Calculated properties

Calculations on interstitial Cl in Dy2O3 (Ia-3) with DD-RSH-CAM yield a shortest Cl–O separation, defect charge +1 of 1.77 Å.